{"formula": "shorted MFM capacitor with a Pca21 Hf₀.₅Zr₀.₅O₂(001) ferroelectric layer and SrVO₃(001) electrodes (VO₂ termination)", "case": "8 cation planes thick, ordered alloy, cubic perovskite SrVO3 strained to fit the film, abrupt single-domain model, polarization counted from cubic fluorite", "xc": "spin-polarized r2SCAN+rVV10 on geometries relaxed without spin", "remark": "the same calculation in HSE06 missed its lab check; the electrode is strained by up to 6.8%; an electrode reconstructed; sensitive to spin", "p-type SBH (polarization into the interface) [eV]": 1.18}